Relaxed structures from a DFT study of Cu on Zn's site at the threading screw (c-type) dislocation in ZnO (P63mc)

They can include metastable forms and reference structures, such as a clean host or a free molecule. Learned potentials proposed many of the starting structures, and made any amorphous part.

The defect in the dipole's cell (CuO336Zn335, charge -1), relaxed in r2SCAN:
672
Lattice="17.7143 -19.567 2.6031 20.9673 19.567 -2.603 0 0 10.4225" pbc="T T T"
O 27.646 12.124 -1.477
O 18.045 12.106 -1.391
O 16.455 14.868 -1.381
O 21.227 12.131 -1.254
O 24.441 12.131 -1.284
Zn 14.754 10.243 -1.062
O 19.611 14.964 -1.149
O 22.832 14.953 -1.088
Zn 27.697 10.238 -0.904
Zn 16.371 12.992 -0.852
Zn 26.088 7.432 -0.776
Zn 16.394 7.482 -0.847
Zn 18.001 10.242 -0.784
O 21.217 17.767 -0.823
Zn 19.612 7.441 -0.661
Zn 24.463 10.246 -0.707
Zn 21.224 10.25 -0.667
Zn 26.084 13.041 -0.69
Zn 17.994 4.654 -0.572
Zn 22.853 7.444 -0.637
Zn 22.837 13.047 -0.583
Zn 19.596 13.063 -0.638
Zn 24.494 4.637 -0.541
Zn 21.237 4.654 -0.477
Zn 17.949 15.861 -0.545
Zn 21.205 15.842 -0.391
Zn 19.631 1.88 -0.231
Zn 22.876 1.872 -0.232
O 5.122 4.649 -0.096
O 32.334 1.893 0.041
Zn 1.862 0.898 0.109
Zn 5.105 0.888 0.112
Zn 37.291 0.893 0.146
O 8.299 4.769 0.1
Zn 14.602 -0.888 0.198
Zn 27.66 -0.882 0.17
Zn 8.306 0.844 0.209
Zn 33.967 0.878 0.246
O 9.764 2.122 0.191
O 34.037 4.67 0.224
O 9.99 7.452 0.428
Zn 16.35 -3.662 0.53
Zn 26.07 -3.667 0.523
Zn 6.72 3.663 0.516
O 11.454 -4.642 0.633
O 11.645 4.641 0.618
O 11.596 10.251 0.566
O 30.995 -4.66 0.667
O 30.803 4.651 0.692
Zn 30.899 -1.487 0.751
Zn 11.537 1.541 0.771
O 13.214 7.462 0.795
Zn 27.616 -6.564 0.931
Zn 29.18 -3.899 0.934
Zn 13.132 -3.587 0.873
Zn 32.489 3.595 0.931
Zn 9.824 3.92 0.941
Zn 8.277 6.577 0.868
O 29.237 7.45 0.918
O 14.81 10.273 0.92
O 8.277 -4.613 1.107
O 32.83 -1.996 1.128
O 13.443 1.992 1.097
O 14.834 4.694 1.149
O 16.427 7.47 1.132
O 27.628 10.246 1.075
O 16.394 13.117 1.124
O 9.955 -1.714 1.218
O 29.266 1.729 1.22
O 27.615 4.623 1.15
Zn 11.538 6.525 1.228
O 26.026 7.442 1.201
O 18.018 10.287 1.194
Zn 11.564 -6.498 1.256
Zn 30.871 -6.514 1.314
Zn 30.916 6.486 1.349
O 19.613 7.443 1.318
O 22.824 7.447 1.343
O 21.217 10.275 1.312
O 24.425 10.274 1.272
O 19.608 13.112 1.341
O 26.032 13.091 1.291
Zn 9.949 -9.327 1.392
O 5.093 -4.616 1.42
O 17.995 4.611 1.409
O 24.437 4.619 1.443
Zn 13.139 9.34 1.389
O 22.818 13.091 1.396
O 17.974 15.936 1.436
Zn 9.97 -3.692 1.525
O 21.215 4.62 1.505
Zn 29.3 9.308 1.545
Zn 14.731 12.146 1.549
Zn 8.346 -6.514 1.628
O 6.705 -1.813 1.597
O 26.043 1.814 1.607
Zn 29.314 3.695 1.558
O 21.199 15.898 1.588
Zn 32.477 -3.795 1.714
O 35.7 -1.761 1.725
O 16.357 1.769 1.674
Zn 13.148 3.827 1.669
Zn 27.693 6.505 1.708
Zn 14.755 6.588 1.664
Zn 16.365 9.354 1.711
O 3.488 -1.809 1.756
O 19.594 1.806 1.751
O 22.832 1.81 1.751
Zn 26.06 9.308 1.81
Zn 27.659 12.08 1.762
Zn 17.959 12.155 1.841
Zn 16.28 14.986 1.8
Zn 17.975 6.521 1.912
Zn 19.591 9.329 1.899
Zn 22.829 9.326 1.936
Zn 24.441 12.124 1.946
Zn 6.751 -3.745 2.02
Zn 16.339 3.723 2.005
Zn 26.097 3.737 2.048
Zn 21.216 6.526 2.015
Zn 24.456 6.52 1.955
Zn 21.194 12.134 1.975
O 17.929 -0.993 2.092
O 21.203 -0.981 2.073
O 24.463 -0.987 2.093
O 1.867 0.982 2.094
O 5.129 0.982 2.101
O 37.282 0.999 2.132
Zn 19.54 14.947 2.084
Zn 22.808 14.917 2.141
Zn 3.493 -3.735 2.187
O 14.566 -1.049 2.233
O 27.676 -1.022 2.177
Zn 30.426 0.661 2.236
O 8.353 1.01 2.211
Zn 19.59 3.733 2.183
Zn 22.842 3.732 2.19
Zn 8.254 -0.927 2.295
Zn 11.055 -0.642 2.279
Zn 27.613 0.917 2.276
Zn 14.638 0.958 2.298
O 33.932 1.046 2.286
O 19.579 -3.753 2.368
O 22.833 -3.754 2.378
Zn 33.95 -0.965 2.366
Zn 21.16 17.7 2.401
O 16.32 -14.91 2.541
O 19.583 -14.915 2.45
O 16.325 -3.753 2.509
O 26.084 -3.761 2.515
Zn 5.112 -0.96 2.458
Zn 1.868 -0.949 2.505
Zn 37.299 -0.941 2.505
Zn 17.968 0.947 2.462
Zn 21.219 0.949 2.486
Zn 24.463 0.953 2.456
O 6.749 3.753 2.507
O 17.961 -12.129 2.641
O 21.207 -12.122 2.611
O 19.586 -9.325 2.646
O 17.966 -6.528 2.617
O 21.205 -6.529 2.557
O 24.454 -6.539 2.649
O 24.422 -12.085 2.731
O 22.818 -9.31 2.677
O 30.867 -1.114 2.678
O 11.544 1.119 2.716
O 14.718 -12.109 2.826
O 16.352 -9.336 2.765
O 14.725 -6.57 2.827
Zn 19.576 -1.829 2.801
Zn 22.834 -1.828 2.809
Zn 3.491 1.826 2.819
O 8.347 6.564 2.844
O 26.07 -9.341 2.863
O 27.675 -6.571 2.907
O 29.281 -3.873 2.888
O 13.079 -3.796 2.862
Zn 16.299 -1.807 2.861
Zn 26.056 -1.824 2.924
Zn 6.713 1.823 2.93
Zn 35.646 1.807 2.909
O 9.949 3.847 2.894
O 32.436 3.813 2.917
Zn 17.961 -15.885 3.023
Zn 21.198 -15.89 3.006
O 13.1 -9.315 3.028
O 9.989 9.312 3.022
O 11.468 -12.11 3.132
Zn 17.979 -4.621 3.127
Zn 21.207 -4.623 3.062
Zn 24.435 -4.626 3.135
Zn 5.096 4.632 3.125
Zn 14.728 -15.9 3.187
Zn 19.59 -13.087 3.193
Zn 22.806 -13.086 3.242
Zn 19.598 -7.443 3.233
O 11.489 -6.505 3.238
Zn 29.151 -1.928 3.177
Zn 9.816 1.918 3.238
O 11.601 6.491 3.211
Zn 16.362 -13.089 3.297
Zn 17.991 -10.277 3.31
Zn 21.202 -10.263 3.272
Zn 22.81 -7.428 3.257
O 30.925 -6.501 3.296
Zn 14.778 -4.672 3.328
O 30.847 6.511 3.33
Zn 24.399 -10.234 3.392
O 9.88 -9.309 3.37
Zn 16.394 -7.46 3.359
Zn 26.011 -7.458 3.44
Zn 27.591 -4.671 3.431
Zn 13.195 -1.934 3.423
Zn 8.251 4.681 3.406
Zn 34.129 4.666 3.407
O 13.208 9.287 3.369
Zn 13.143 -13.074 3.543
Zn 14.768 -10.259 3.496
O 9.763 -3.837 3.495
Zn 32.548 1.933 3.451
O 29.123 3.846 3.528
O 29.244 9.315 3.526
O 14.819 12.103 3.525
Zn 27.642 -10.24 3.646
O 8.246 -6.547 3.609
O 13.144 3.585 3.638
O 14.791 6.457 3.639
Zn 9.925 7.448 3.646
Zn 13.166 -7.451 3.658
Zn 29.247 -7.429 3.744
O 32.455 -3.564 3.687
O 27.606 6.549 3.689
O 16.412 9.284 3.687
O 27.626 12.11 3.742
Zn 11.55 -10.267 3.804
Zn 11.543 -4.622 3.831
O 26.018 9.324 3.789
Zn 11.541 10.261 3.801
O 18.019 12.118 3.816
O 16.422 14.947 3.772
Zn 30.799 -4.624 3.91
Zn 11.476 4.64 3.871
Zn 30.903 4.608 3.9
O 18.003 6.464 3.89
O 24.422 6.479 3.937
O 19.618 9.294 3.877
O 22.823 9.308 3.916
O 24.431 12.146 3.926
Zn 9.947 -7.458 4.024
O 6.671 -3.65 4.011
O 11.344 -1.382 3.987
O 30.702 1.371 3.956
O 16.376 3.645 3.983
O 26.029 3.648 4.037
O 21.216 6.482 3.993
Zn 13.124 7.442 4.043
O 21.217 12.133 3.956
Zn 29.307 7.439 4.134
O 19.593 14.962 4.068
O 22.826 14.96 4.123
O 3.454 -3.675 4.167
O 19.596 3.675 4.162
O 22.814 3.673 4.17
Zn 14.75 10.247 4.152
O 8.171 -0.797 4.276
O 14.622 0.839 4.298
O 27.541 0.786 4.259
Zn 14.693 4.612 4.342
Zn 27.685 10.226 4.316
Zn 16.355 13.066 4.321
Zn 8.266 -4.765 4.388
Zn 9.551 -2.144 4.369
O 5.048 -0.881 4.438
O 33.913 -0.831 4.36
O 17.944 0.89 4.439
O 24.41 0.874 4.435
Zn 12.786 1.727 4.355
Zn 28.938 2.129 4.372
Zn 27.632 4.745 4.441
Zn 16.352 7.435 4.36
Zn 26.047 7.473 4.443
Zn 17.975 10.248 4.416
O 21.196 17.768 4.384
Zn 32.039 -1.713 4.47
O 1.831 -0.892 4.485
O 37.257 -0.883 4.483
O 21.194 0.892 4.465
Zn 19.587 7.442 4.545
Zn 21.208 10.252 4.543
Zn 24.443 10.264 4.506
Zn 26.075 13.053 4.522
Zn 5.089 -4.655 4.645
Zn 17.946 4.64 4.641
Zn 22.83 7.45 4.576
Zn 19.581 13.057 4.57
Zn 22.825 13.054 4.628
Zn 24.452 4.646 4.669
Zn 21.207 4.655 4.734
Zn 17.929 15.852 4.676
O 16.357 -1.874 4.85
O 19.606 -1.873 4.783
O 22.871 -1.877 4.791
O 3.517 1.873 4.801
Zn 16.252 1.856 4.805
Zn 21.195 15.843 4.813
Zn 6.664 -1.875 4.919
O 26.172 -1.867 4.908
Zn 35.545 -1.834 4.861
O 6.811 1.86 4.915
Zn 26.043 1.855 4.92
O 35.687 1.884 4.897
O 17.96 -15.806 5.004
O 21.213 -15.816 4.987
O 21.23 -4.647 5.042
Zn 3.449 -1.88 4.994
Zn 19.566 1.875 4.972
Zn 22.819 1.874 4.987
O 17.973 -4.646 5.107
O 24.5 -4.647 5.119
O 29.5 -1.925 5.099
O 5.15 4.642 5.108
O 14.707 -15.805 5.166
O 19.598 -13.034 5.172
O 22.836 -13.03 5.223
O 19.602 -7.441 5.213
O 22.85 -7.43 5.237
O 10.136 1.88 5.168
O 16.348 -13.031 5.276
O 17.988 -10.254 5.289
O 21.221 -10.235 5.252
O 16.384 -7.48 5.337
O 14.793 -4.767 5.309
Zn 17.991 -0.889 5.313
Zn 21.24 -0.901 5.301
Zn 24.508 -0.899 5.324
Zn 1.879 0.9 5.321
Zn 5.141 0.89 5.329
Zn 17.952 -17.732 5.435
O 24.455 -10.224 5.369
O 26.095 -7.451 5.417
O 27.758 -4.658 5.402
O 13.327 -2.12 5.398
Zn 27.875 -0.896 5.395
Zn 14.787 -0.845 5.414
Zn 8.485 0.884 5.415
Zn 37.314 0.896 5.355
O 32.635 2.12 5.426
O 8.405 4.649 5.376
O 34.117 4.767 5.387
O 13.112 -12.993 5.519
O 14.734 -10.226 5.475
Zn 34.101 0.86 5.468
O 13.101 -7.45 5.641
Zn 19.612 -3.675 5.602
Zn 22.855 -3.68 5.608
O 10.004 7.443 5.626
Zn 19.589 -14.94 5.682
O 29.338 -7.467 5.724
Zn 16.373 -3.662 5.721
Zn 6.739 3.661 5.747
Zn 16.357 -14.945 5.778
Zn 21.204 -12.116 5.843
O 11.494 -10.249 5.785
Zn 18.001 -6.478 5.843
Zn 21.22 -6.475 5.791
O 11.445 -4.637 5.829
Zn 26.097 -3.658 5.755
O 11.633 4.64 5.844
O 11.599 10.247 5.78
Zn 17.992 -12.137 5.874
Zn 19.604 -9.298 5.879
Zn 22.815 -9.28 5.914
Zn 24.452 -6.468 5.886
O 30.974 -4.67 5.884
O 30.787 4.662 5.893
Zn 14.78 -12.114 6.048
Zn 24.399 -12.093 5.978
Zn 16.404 -9.332 6
O 9.876 -7.455 6.007
Zn 11.552 -1.54 5.98
Zn 30.908 1.328 5.993
O 13.202 7.439 6.019
Zn 26.042 -9.299 6.096
Zn 14.814 -6.575 6.077
Zn 27.672 -6.481 6.127
Zn 13.267 -3.918 6.149
Zn 29.317 -3.573 6.108
Zn 9.956 3.586 6.086
Zn 8.331 6.495 6.063
O 29.229 7.479 6.116
O 14.81 10.249 6.13
Zn 32.584 3.876 6.219
Zn 13.164 -9.325 6.257
O 9.645 -1.989 6.311
O 29.018 1.961 6.304
O 14.812 4.611 6.315
O 16.411 7.436 6.337
O 27.643 10.288 6.295
O 16.452 13.02 6.301
Zn 11.557 -12.134 6.373
Zn 11.553 -6.521 6.44
O 8.253 -4.689 6.364
O 13.137 1.713 6.426
O 27.619 4.684 6.413
O 26.021 7.472 6.421
O 18.03 10.238 6.394
O 32.43 -1.758 6.49
Zn 11.523 6.497 6.465
Zn 30.901 6.516 6.539
O 19.62 7.427 6.526
O 21.228 10.266 6.523
O 24.432 10.284 6.485
O 26.053 13.106 6.501
Zn 9.951 -9.333 6.6
Zn 30.855 -6.496 6.551
O 5.087 -4.603 6.626
O 17.997 4.613 6.625
O 24.449 4.611 6.649
O 22.832 7.442 6.555
Zn 13.139 9.321 6.598
O 19.631 13.089 6.551
O 22.837 13.09 6.607
Zn 13.118 3.692 6.733
O 21.227 4.613 6.715
Zn 14.752 12.126 6.738
O 18.033 15.922 6.666
Zn 32.433 -3.693 6.802
O 16.386 1.811 6.803
Zn 14.742 6.512 6.837
Zn 29.308 9.332 6.759
O 21.243 15.894 6.793
Zn 8.333 -6.583 6.877
Zn 9.941 -3.824 6.881
O 6.728 -1.767 6.892
O 35.667 -1.785 6.858
O 26.092 1.764 6.894
Zn 29.314 3.771 6.92
Zn 16.364 9.322 6.911
O 3.483 -1.801 6.976
O 19.607 1.808 6.955
O 22.85 1.801 6.968
Zn 27.69 6.566 6.951
Zn 26.074 9.341 7.028
Zn 17.975 6.523 7.12
Zn 19.609 9.309 7.11
Zn 22.843 9.322 7.147
Zn 18.006 12.09 7.053
Zn 16.432 14.821 7.068
Zn 6.746 -3.721 7.221
Zn 16.339 3.743 7.226
Zn 26.11 3.709 7.244
Zn 21.225 6.518 7.226
Zn 24.465 6.513 7.167
Zn 21.222 12.122 7.188
Zn 24.467 12.135 7.158
O 17.97 -0.984 7.302
O 21.239 -0.983 7.285
O 24.52 -1.003 7.307
O 1.884 0.983 7.304
O 5.157 0.994 7.313
O 37.305 0.993 7.341
Zn 19.605 14.92 7.292
O 17.968 -17.686 7.417
Zn 3.489 -3.73 7.403
O 27.894 -1.064 7.422
O 14.743 -1.011 7.416
Cu 31.415 -0.493 7.425
O 8.521 1.048 7.449
Zn 19.598 3.734 7.388
Zn 22.855 3.726 7.405
Zn 22.85 14.915 7.353
Zn 8.448 -0.959 7.514
Zn 34.055 -0.9 7.52
Zn 12.031 0.645 7.486
Zn 14.836 0.927 7.501
Zn 27.83 0.937 7.507
O 34.085 1.055 7.463
O 22.858 -3.76 7.588
O 19.603 -3.75 7.583
Zn 21.246 17.691 7.616
O 19.599 -14.917 7.662
O 16.347 -3.752 7.712
O 26.116 -3.761 7.732
Zn 37.264 -0.951 7.696
Zn 1.852 -0.949 7.713
Zn 5.113 -0.947 7.682
Zn 21.229 0.948 7.696
Zn 24.487 0.937 7.677
Zn 17.982 0.958 7.658
O 6.763 3.752 7.726
O 16.337 -14.911 7.758
O 21.224 -12.128 7.823
O 17.98 -6.53 7.824
O 21.22 -6.534 7.769
O 17.975 -12.129 7.853
O 19.598 -9.328 7.858
O 22.837 -9.324 7.892
O 24.467 -6.534 7.864
O 11.551 -1.119 7.923
O 14.75 -12.074 8.027
O 24.464 -12.125 7.953
O 16.368 -9.325 7.977
Zn 19.613 -1.825 8.016
Zn 22.877 -1.833 8.014
Zn 3.511 1.83 8.026
O 8.361 6.567 8.038
O 26.081 -9.339 8.072
O 14.748 -6.559 8.055
O 27.706 -6.56 8.101
O 13.144 -3.846 8.101
O 29.375 -3.772 8.092
Zn 16.385 -1.822 8.134
Zn 26.176 -1.808 8.07
O 30.806 1.163 8.063
Zn 6.788 1.805 8.08
O 10.008 3.794 8.074
Zn 17.976 -15.886 8.237
Zn 21.217 -15.889 8.216
O 13.106 -9.305 8.238
Zn 35.713 1.828 8.186
O 32.482 3.835 8.172
O 9.984 9.309 8.233
Zn 18.003 -4.625 8.327
Zn 21.231 -4.626 8.273
Zn 5.109 4.62 8.346
Zn 14.735 -15.906 8.383
Zn 19.603 -13.088 8.406
O 11.479 -12.095 8.356
Zn 19.611 -7.445 8.444
O 11.491 -6.487 8.423
Zn 24.468 -4.617 8.357
Zn 13.278 -1.916 8.442
O 11.598 6.502 8.447
Zn 16.372 -13.086 8.503
Zn 22.823 -13.093 8.456
Zn 18.002 -10.277 8.525
Zn 21.214 -10.267 8.484
Zn 22.829 -7.435 8.467
O 30.929 -6.507 8.532
Zn 32.564 1.875 8.51
Zn 8.31 4.67 8.543
O 30.842 6.497 8.522
Zn 24.424 -10.259 8.596
O 9.885 -9.281 8.582
Zn 16.416 -7.458 8.586
Zn 26.041 -7.446 8.634
Zn 14.843 -4.676 8.614
Zn 27.684 -4.638 8.57
Zn 29.388 -1.858 8.581
Zn 9.891 1.932 8.637
O 13.208 9.3 8.578
Zn 14.781 -10.234 8.713
O 13.323 3.835 8.704
Zn 34.174 4.663 8.674
O 29.248 9.301 8.738
O 14.832 12.095 8.721
Zn 13.185 -13.006 8.77
O 32.666 -3.831 8.77
O 14.841 6.543 8.818
Zn 27.645 -10.254 8.854
Zn 13.168 -7.439 8.859
O 8.301 -6.454 8.852
O 9.948 -3.582 8.851
O 29.271 3.595 8.893
O 27.65 6.47 8.926
Zn 9.922 7.446 8.867
O 16.431 9.315 8.891
Zn 11.552 -10.245 9.019
Zn 29.251 -7.433 8.964
Zn 11.543 4.619 9.042
O 26.041 9.299 9.005
Zn 11.537 10.253 9.009
Zn 11.617 -4.635 9.083
Zn 30.887 -4.602 9.094
Zn 30.951 4.616 9.139
O 18.023 6.475 9.102
O 24.441 6.471 9.145
O 19.635 9.29 9.09
O 22.836 9.302 9.127
O 6.715 -3.644 9.199
O 11.742 1.377 9.198
O 16.413 3.648 9.216
O 26.053 3.645 9.223
O 21.235 6.48 9.204
Zn 13.139 7.451 9.234
Zn 9.968 -7.435 9.257
O 31.146 -1.282 9.254
O 3.494 -3.675 9.382
O 19.628 3.675 9.368
O 22.844 3.675 9.384
Zn 29.32 7.427 9.363
O 8.472 -0.84 9.515
O 34.286 -0.765 9.511
O 14.912 0.794 9.482
O 27.771 0.817 9.51
Zn 6.738 -7.429 9.572
Zn 8.399 -4.608 9.556
Zn 32.878 -2.094 9.588
Zn 10.311 -1.725 9.568
O 18.034 0.879 9.638
Zn 29.62 1.691 9.59
Zn 13.532 2.141 9.576
Zn 27.738 4.606 9.598
Zn 14.819 4.761 9.596
O 1.901 -0.892 9.692
O 5.149 -0.89 9.659
O 37.376 -0.874 9.675
O 21.244 0.891 9.675
O 24.481 0.882 9.655
Zn 5.145 -4.637 9.858
Zn 6.841 -1.855 10.021
O 19.569 -1.873 9.997
O 22.828 -1.882 9.996
Zn 26.178 1.846 10.031
O 3.493 1.875 10.008
O 16.276 -1.862 10.119
O 26.063 -1.896 10.056
O 6.737 1.875 10.069
Zn 16.42 1.873 10.123
O 17.971 -15.809 10.217
O 21.222 -15.813 10.196
Zn 3.528 -1.875 10.195
Zn 35.748 -1.861 10.172
O 35.639 1.88 10.171
O 24.463 -4.658 10.337
O 17.94 -4.641 10.311
O 21.205 -4.649 10.253
O 14.725 -15.799 10.371
O 19.594 -13.03 10.385
O 22.832 -13.041 10.435
O 19.581 -7.436 10.424
O 22.829 -7.438 10.446
O 12.95 -1.884 10.373
O 16.349 -13.021 10.484
O 17.971 -10.237 10.503
O 21.209 -10.237 10.463
O 27.642 -4.782 10.548
Zn 17.946 -0.892 10.53
Zn 21.208 -0.901 10.511
Zn 24.452 -0.897 10.525
Zn 17.97 -17.737 10.649
O 24.438 -10.243 10.572
O 26.053 -7.495 10.614
O 16.341 -7.438 10.562
O 14.683 -4.65 10.584
O 29.115 -2.137 10.568
O 13.123 -13.001 10.746
O 14.727 -10.22 10.691
O 13.085 -7.443 10.839
Zn 19.588 -3.677 10.81
Zn 22.83 -3.68 10.819
Zn 19.598 -14.937 10.892
O 29.326 -7.467 10.948
Zn 16.374 -14.933 10.98
O 11.491 -10.249 10.997
Zn 21.205 -6.477 11
Zn 17.99 -12.123 11.084
Zn 21.205 -12.119 11.054
Zn 19.597 -9.295 11.09
Zn 22.808 -9.289 11.12
Zn 17.984 -6.471 11.061
Zn 24.433 -6.481 11.088
Zn 24.405 -12.114 11.175
Zn 16.387 -9.3 11.211
O 9.886 -7.445 11.233
Zn 14.788 -12.104 11.271
Zn 26.022 -9.332 11.305
Zn 14.758 -6.494 11.274
Zn 13.158 -9.311 11.47
Zn 11.552 -12.137 11.574
O 17.951 -17.686 12.631
